{"formula": "gas-phase ion-pair formation e⁻ + SiH(OEt)2 → SiH(OEt)⁻ + OEt⁺ (rearranged) + e⁻", "xc": "r2SCAN-D4//ωB97X-D3(BJ)", "remark": "not checked against measurements", "Eth (thermochemical, 0 K) [eV]": 9.24}
{"formula": "La3Pt3Bi4", "sg": "I-43d, No. 220", "case": "r²SCAN geometry", "xc": "PBEsol + Boltzmann transport with a constant mean free path", "remark": "not checked against measurements; without dispersion, so weakly bound layers or chains may lie too far apart", "three-axis-averaged transverse orbital Δρ/ρ(0) at Bℓ = 100 T nm (ℓ the mean free path) [%]": 4.7, "three-axis-averaged transverse orbital Δρ/ρ(0) at Bℓ = 1000 T nm (ℓ the mean free path) [%]": 100, "longitudinal Lorentz-force magnetoresistance Δρ/ρ0 (three-axis mean, B × mean free path = 100 T nm) [%]": 2.8, "longitudinal Lorentz-force magnetoresistance Δρ/ρ0 (three-axis mean, B × mean free path = 1000 T nm) [%]": 29}